First-principles data

Crystal & Symmetry & Theory & Elastic stiffness constant C$_{11}$ [GPa] & Elastic stiffness constant C$_{12}$ [GPa] & Elastic stiffness constant C$_{13}$ [GPa] & Elastic stiffness constant C$_{33}$ [GPa] & Elastic stiffness constant C$_{44}$ [GPa] & Elastic stiffness constant C$_{15}$ [GPa] \\
\hline
Cr$_{2}$C & #162 & r²SCAN & 326 & 82.8 & 79.6 & 284 & 134 & -13.1 \\